crystal	symmetry	method	lowest optical phonon frequency at Γ (imaginary shown as negative) [cm-1]
cubic LaPtCu$_4$	F-43m	PET-OMat-S (machine-learned potential)	60.67